According to r2SCAN+rVV10, AcScS₃ (Pnma, no. 62) has a mass per unit volume of 5.17 g/cm³, an E_hull (compound itself excluded from the hull) of -53 meV atom⁻¹ and a cohesive energy per atom of 5.91 eV/atom.
According to r²SCAN, NiGaSi (P4/mbm, no. 127) has a mass per unit volume of 6.59 g/cm³, an E_hull (compound itself excluded from the hull) of 153 meV atom⁻¹, a cohesive energy per atom of 4.28 eV/atom and a density of states at the Fermi level of 0.34 per eV per atom.
At the r²SCAN level, Pt₂SbTe (Pmmn, no. 59) shows a mass per unit volume of 12.34 g/cm³, an E_hull (compound itself excluded from the hull) of 100 meV atom⁻¹, a cohesive energy per atom of 4.36 eV/atom and a density of states at the Fermi level of 0.56 per eV per atom.
At the r2SCAN+rVV10 level, Tl₃In₂AlSe₆ (I4/mcm, no. 140) shows a mass per unit volume of 6.82 g/cm³, an E_hull (compound itself excluded from the hull) of 5 meV atom⁻¹ and a cohesive energy per atom of 3.42 eV/atom.
According to r²SCAN, Gd₃ErTi₄O₁₄ (R-3m, no. 166) has a mass per unit volume of 6.72 g/cm³ and an E_hull (compound itself excluded from the hull) of 1 meV atom⁻¹.
At the r²SCAN level, KTi2O2N (P-3m1) shows a mass per unit volume of 4.43 g/cm³, an E_hull (compound itself excluded from the hull) of 41 meV atom⁻¹, a cohesive energy per atom of 5.85 eV/atom and a density of states at the Fermi level of 0.28 per eV per atom.
According to r²SCAN, TiNi₁₄Al (P4/mmm, no. 123) has a mass per unit volume of 8.56 g/cm³, an E_hull (compound itself excluded from the hull) of 42 meV atom⁻¹, a cohesive energy per atom of 4.77 eV/atom and a density of states at the Fermi level of 0.99 per eV per atom.
At the r²SCAN level, Pd₂ZnAl₂ (P4/mbm, no. 127) shows a mass per unit volume of 7.31 g/cm³, a cohesive energy per atom of 4.03 eV/atom and a density of states at the Fermi level of 0.168 per eV per atom.
At the r2SCAN+rVV10 level, AlGeAsO₆ (Pmn2₁, no. 31) shows a mass per unit volume of 5.48 g/cm³, an E_hull (compound itself excluded from the hull) of 30 meV atom⁻¹ and a cohesive energy per atom of 5.21 eV/atom.
At the r2SCAN+rVV10 level, KAg (Pm-3m) shows a mass per unit volume of 3.85 g/cm³, a cohesive energy per atom of 1.85 eV/atom and a density of states at the Fermi level of 0.159 per eV per atom.
According to r²SCAN, Ac₅RuS₄ (C2/m, no. 12) has a mass per unit volume of 7.74 g/cm³, an E_hull (compound itself excluded from the hull) of 23 meV atom⁻¹, a cohesive energy per atom of 5.42 eV/atom and a density of states at the Fermi level of 0.53 per eV per atom.
At the r²SCAN level, Ta₃B₄As (P-6m2, no. 187) shows a mass per unit volume of 12.48 g/cm³, an E_hull (compound itself excluded from the hull) of 80 meV atom⁻¹, a cohesive energy per atom of 7.10 eV/atom and a density of states at the Fermi level of 0.27 per eV per atom.
At the r²SCAN level, Rb₁₆W₇O₂₉ (P1, no. 1) shows a mass per unit volume of 4.55 g/cm³, an E_hull (compound itself excluded from the hull) of 41 meV atom⁻¹ and a cohesive energy per atom of 5.16 eV/atom.
At the r2SCAN+D4 level, Li2Ag15GaBr18 (P31m) (no spin) shows a mass per unit volume of 5.36 g/cm³.
At the r²SCAN level, Ba₃Ir₄Zn₄ (I-43m, no. 217) shows a mass per unit volume of 9.71 g/cm³, a cohesive energy per atom of 4.02 eV/atom and a density of states at the Fermi level of 0.045 per eV per atom.
According to vdW-DF-cx, Ba2CuP2 (C2/m) has a mass per unit volume of 4.97 g/cm³ and a density of states at the Fermi level of 0.24 per eV per atom.
At the r²SCAN level, NaPt₈ (C2/m, no. 12) shows a mass per unit volume of 19.11 g/cm³, an E_hull (compound itself excluded from the hull) of 54 meV atom⁻¹, a cohesive energy per atom of 5.26 eV/atom and a density of states at the Fermi level of 1.30 per eV per atom.
According to r²SCAN, CsNb2O5 (Pnma) has a mass per unit volume of 5.10 g/cm³, an E_hull (compound itself excluded from the hull) of 29 meV atom⁻¹, a cohesive energy per atom of 6.21 eV/atom and a density of states at the Fermi level of 0.17 per eV per atom.
According to r²SCAN, Al₇TiTa₁₆O₄₈ (Fmm2, no. 42) has a mass per unit volume of 8.33 g/cm³, an E_hull (compound itself excluded from the hull) of 45 meV atom⁻¹ and a cohesive energy per atom of 7.13 eV/atom.
According to r²SCAN, Ca₂CdO₃ (C2/m, no. 12) has a mass per unit volume of 4.94 g/cm³, an E_hull (compound itself excluded from the hull) of 0 meV atom⁻¹ and a cohesive energy per atom of 4.87 eV/atom.
According to r²SCAN, KY₄Ge₅ (Pmma, no. 51) has a mass per unit volume of 4.71 g/cm³, an E_hull (compound itself excluded from the hull) of 36 meV atom⁻¹, a cohesive energy per atom of 4.48 eV/atom and a density of states at the Fermi level of 0.52 per eV per atom.
At the r²SCAN level, Ca₄GeSi₃ (Pmm2, no. 25) shows a mass per unit volume of 2.75 g/cm³, an E_hull (compound itself excluded from the hull) of 3 meV atom⁻¹, a cohesive energy per atom of 3.92 eV/atom and a density of states at the Fermi level of 0.36 per eV per atom.
According to r2SCAN+rVV10, Cs2PdI4 (P4/mmm) has a mass per unit volume of 4.26 g/cm³, an E_hull (compound itself excluded from the hull) of 33 meV atom⁻¹ and a cohesive energy per atom of 2.80 eV/atom.
At the r²SCAN level, Fe₂RuRh (Fm-3m, no. 225) shows a mass per unit volume of 9.77 g/cm³, an E_hull (compound itself excluded from the hull) of 55 meV atom⁻¹, a cohesive energy per atom of 5.35 eV/atom and a density of states at the Fermi level of 0.34 per eV per atom.
According to r²SCAN, silicon(IV) selenide (Pna2₁, no. 33) has a mass per unit volume of 3.92 g/cm³, an E_hull (compound itself excluded from the hull) of 47 meV atom⁻¹ and a cohesive energy per atom of 3.72 eV/atom. In experiments on SiSe2 (Ibam), the density is 3.65 g/cm³. In experiments on SiSe2 (phase not stated), the cohesive energy is 3.61 eV per atom (heats of formation).
At the r²SCAN level, sodium metagermanate (Cmc2₁, no. 36) shows a mass per unit volume of 3.37 g/cm³, an E_hull (compound itself excluded from the hull) of -57 meV atom⁻¹ and a cohesive energy per atom of 4.36 eV/atom. When it is measured, the density is 3.31 g/cm³ (295 K).
At the r2SCAN+rVV10 level, ZrVBi (I4/mmm, no. 139) shows a mass per unit volume of 9.02 g/cm³, an E_hull (compound itself excluded from the hull) of 116 meV atom⁻¹, a cohesive energy per atom of 4.71 eV/atom and a density of states at the Fermi level of 0.62 per eV per atom.
According to r²SCAN, barium pyroborate (P2₁/c, no. 14) has a mass per unit volume of 4.38 g/cm³.
According to PBEsol, ScTi₅NbN₇ (R-3m, no. 166) has a mass per unit volume of 5.83 g/cm³, an E_hull (compound itself excluded from the hull) of 26 meV atom⁻¹ and a density of states at the Fermi level of 0.32 per eV per atom.
At the r2SCAN+rVV10 level, LiGdHg₁₆Be₂Se₂₀ (P-4, no. 81) shows a mass per unit volume of 7.53 g/cm³, an E_hull (compound itself excluded from the hull) of 66 meV atom⁻¹ and a cohesive energy per atom of 2.40 eV/atom.
According to r2SCAN+rVV10, WTe₄O₅F₂₀ (P-1, no. 2) has a mass per unit volume of 4.28 g/cm³, an E_hull (compound itself excluded from the hull) of 26 meV atom⁻¹ and a cohesive energy per atom of 3.79 eV/atom.
According to r²SCAN, TaWMo (I4mm, no. 107) has a mass per unit volume of 15.58 g/cm³, an E_hull (compound itself excluded from the hull) of 7 meV atom⁻¹, a cohesive energy per atom of 7.32 eV/atom and a density of states at the Fermi level of 0.36 per eV per atom.